{"formula": "tetragonal MgY2GaO", "sg": "P4/mmm, tetragonal", "xc": "HISS", "electronic DOS in a window of about ±0.2 eV centered on the Fermi energy [states/eV per atom]": 0.497}
{"formula": "orthorhombic Zr2ScRh3", "sg": "Immm, orthorhombic", "xc": "vdW-DF", "electronic DOS in a window of about ±0.2 eV centered on the Fermi energy [states/eV per atom]": 0.616}
{"formula": "AuCu4Ni2", "sg": "P-1", "xc": "optB86b-vdW", "electronic DOS in a window of about ±0.2 eV centered on the Fermi energy [states/eV per atom]": 0.519}
{"formula": "cubic Ba2SrScO6", "sg": "Fm-3m, cubic", "case": "at 6 GPa", "xc": "r²SCAN+rVV10", "electronic DOS in a window of about ±0.2 eV centered on the Fermi energy [states/eV per atom]": 1.403}
{"formula": "hexagonal Nb2AuC", "sg": "P63/mmc, hexagonal", "case": "+2% (11-20) biaxial strain", "xc": "r²SCAN", "electronic DOS in a window of about ±0.2 eV centered on the Fermi energy [states/eV per atom]": 0.518, "strain energy [meV per atom]": 11.95, "⟨σ_∥⟩ (tension positive) [GPa]": 6.367}
{"formula": "orthorhombic Ti4Ga3Al", "sg": "Pmm2, orthorhombic", "xc": "MS-B86bl", "electronic DOS in a window of about ±0.2 eV centered on the Fermi energy [states/eV per atom]": 0.735}
{"formula": "rhombohedral Cd2Zn3Ga3", "sg": "R32, rhombohedral", "xc": "r²SCAN", "electronic DOS in a window of about ±0.2 eV centered on the Fermi energy [states/eV per atom]": 0.326}
{"formula": "cubic chromium monosilicide (CrSi)", "sg": "P213, cubic", "case": "-3% [110] uniaxial strain", "xc": "LDA", "electronic DOS in a window of about ±0.2 eV centered on the Fermi energy [states/eV per atom]": 1.045}
{"formula": "LaYSbAs", "sg": "R3m", "xc": "WC", "electronic DOS in a window of about ±0.2 eV centered on the Fermi energy [states/eV per atom]": 0.150}
{"formula": "cubic NbFe2", "sg": "Fd-3m, cubic", "xc": "r²SCAN", "electronic DOS in a window of about ±0.2 eV centered on the Fermi energy [states/eV per atom]": 1.039, "spin polarisation near the Fermi level [%]": 42.84, "G_VRH [GPa]": 88.45, "VRH Young's modulus [GPa]": 228.1, "elastic constant C11 [GPa]": 280.9, "elastic constant C12 [GPa]": 130.6}
{"formula": "Cr2B", "sg": "I4/mcm", "case": "+1% uniaxial strain along [001]", "xc": "r²SCAN", "electronic DOS in a window of about ±0.2 eV centered on the Fermi energy [states/eV per atom]": 0.748, "strain energy [meV per atom]": 1.161, "uniaxial stress (tension positive) [GPa]": 3.995}
{"formula": "orthorhombic ScSiSe3", "sg": "Cmc21, orthorhombic", "case": "in the ScGeSe3 lattice", "xc": "r²SCAN+rVV10", "electronic DOS in a window of about ±0.2 eV centered on the Fermi energy [states/eV per atom]": 0.203}
{"formula": "tetragonal Cs2NbBr4I2", "sg": "I4/mmm, tetragonal", "xc": "PBEsol", "remark": "doubtful: a missing or small moment may come from starting with too little spin, or none", "electronic DOS in a window of about ±0.2 eV centered on the Fermi energy [states/eV per atom]": 1.055}
{"formula": "orthorhombic RuIrO4", "sg": "Cmmm, orthorhombic", "case": "+3% [010] uniaxial strain", "xc": "LDA", "electronic DOS in a window of about ±0.2 eV centered on the Fermi energy [states/eV per atom]": 0.504}
{"formula": "monoclinic La4BiAs2Te", "sg": "P2/m, monoclinic", "xc": "HSE06", "electronic DOS in a window of about ±0.2 eV centered on the Fermi energy [states/eV per atom]": 0.276, "G_VRH [GPa]": 37.41, "VRH Young's modulus [GPa]": 93.65, "Poisson's ratio (Voigt–Reuss–Hill average)": 0.252, "polycrystalline longitudinal elastic wave velocity v_l [km s⁻¹]": 4.091, "transverse sound velocity v_t of the polycrystalline aggregate [km s⁻¹]": 2.356}
{"formula": "monoclinic Nb2TaV2Al", "sg": "C2/m, monoclinic", "case": "[001], [010] shear strain component = +3%", "xc": "AM05", "electronic DOS in a window of about ±0.2 eV centered on the Fermi energy [states/eV per atom]": 0.979}
{"formula": "tetragonal AgCu2SbTe4", "sg": "I-42m, tetragonal", "xc": "MGGAC", "electronic DOS in a window of about ±0.2 eV centered on the Fermi energy [states/eV per atom]": 0.065}
{"formula": "cubic europium polonide (EuPo)", "sg": "Fm-3m, cubic", "xc": "WC", "electronic DOS in a window of about ±0.2 eV centered on the Fermi energy [states/eV per atom]": 1.563, "mean Fermi velocity ⟨v_F⟩ [10⁵ m/s]": 0.672, "spin polarisation near the Fermi level [%]": 96.45, "maximum spin magnetic moment on a single atom [Bohr magnetons]": 6.817}
{"formula": "cubic indium phosphide (InP)", "sg": "Pm-3m, cubic", "xc": "PBEsol", "electronic DOS in a window of about ±0.2 eV centered on the Fermi energy [states/eV per atom]": 0.562, "mean Fermi velocity ⟨v_F⟩ [10⁵ m/s]": 9.662}
{"formula": "rhombohedral CuNbSe3", "sg": "R-3, rhombohedral", "xc": "PBEsol", "electronic DOS in a window of about ±0.2 eV centered on the Fermi energy [states/eV per atom]": 0.406}
{"formula": "monoclinic PtNb2Se6", "sg": "C2/m, monoclinic", "case": "at 2 GPa", "xc": "optPBE-vdW", "electronic DOS in a window of about ±0.2 eV centered on the Fermi energy [states/eV per atom]": 0.203}
{"formula": "tetragonal IrRhIn4", "sg": "P4/mmm, tetragonal", "xc": "LDA", "electronic DOS in a window of about ±0.2 eV centered on the Fermi energy [states/eV per atom]": 0.532}
{"formula": "tetragonal Pd5SnPb", "sg": "P4/mmm, tetragonal", "case": "-0.5% [001] uniaxial strain", "xc": "PBEsol", "electronic DOS in a window of about ±0.2 eV centered on the Fermi energy [states/eV per atom]": 0.238, "strain energy [meV per atom]": 0.142, "uniaxial stress (tension positive) [GPa]": -0.453}
{"formula": "Ca2Co3As4", "sg": "P4mm", "xc": "LDA", "electronic DOS in a window of about ±0.2 eV centered on the Fermi energy [states/eV per atom]": 0.537, "spin polarisation near the Fermi level [%]": 17.76, "maximum spin magnetic moment on a single atom [Bohr magnetons]": 0.278}
{"formula": "monoclinic AgAu3Sb", "sg": "C2/c, monoclinic", "xc": "r²SCAN", "electronic DOS in a window of about ±0.2 eV centered on the Fermi energy [states/eV per atom]": 0.338, "G_VRH [GPa]": 7.79, "VRH Young's modulus [GPa]": 22.80, "Poisson's ratio (Voigt–Reuss–Hill average)": 0.462, "polycrystalline longitudinal elastic wave velocity v_l [km s⁻¹]": 2.789, "transverse sound velocity v_t of the polycrystalline aggregate [km s⁻¹]": 0.737}
{"formula": "rhombohedral ZnRhCl6", "sg": "R-3, rhombohedral", "xc": "PBEsol", "electronic DOS in a window of about ±0.2 eV centered on the Fermi energy [states/eV per atom]": 0.687}
{"formula": "rhombohedral Sc4PtNi2Al", "sg": "R-3m, rhombohedral", "case": "-0.5% (0001) biaxial strain", "xc": "r²SCAN+SOC", "electronic DOS in a window of about ±0.2 eV centered on the Fermi energy [states/eV per atom]": 0.622}
{"formula": "trigonal NbTiMoS6", "sg": "P3m1, trigonal", "xc": "r²SCAN+rVV10", "remark": "doubtful: the average over energy may be far from the value at the Fermi level itself, and can even change the other way", "electronic DOS in a window of about ±0.2 eV centered on the Fermi energy [states/eV per atom]": 0.469}
{"formula": "tetragonal CdY2Cu2", "sg": "P4/mbm, tetragonal", "case": "in the MgY2Cu2 lattice", "xc": "AM05", "electronic DOS in a window of about ±0.2 eV centered on the Fermi energy [states/eV per atom]": 0.968}
{"formula": "Ti7FeN2", "sg": "Fm-3m", "xc": "PBEsol", "remark": "not the ground state", "electronic DOS in a window of about ±0.2 eV centered on the Fermi energy [states/eV per atom]": 0.877, "spin polarisation near the Fermi level [%]": 18.29, "G_VRH [GPa]": 94.27, "VRH Young's modulus [GPa]": 239.7, "elastic constant C11 [GPa]": 306.1, "elastic constant C12 [GPa]": 108.6}
{"formula": "rhombohedral Mg2LaAu2Ga2", "sg": "R-3m, rhombohedral", "case": "in the Mg2HfAu2Ga2 lattice", "xc": "PBEsol", "electronic DOS in a window of about ±0.2 eV centered on the Fermi energy [states/eV per atom]": 0.554}
{"formula": "orthorhombic Hf4Zr2GaBi2", "sg": "Amm2, orthorhombic", "xc": "PBEsol", "electronic DOS in a window of about ±0.2 eV centered on the Fermi energy [states/eV per atom]": 0.367}